First-principles data

Fe2O13N4 (space group C2) by r²SCAN+U+rVV10 → volume 13.0 Å³ per atom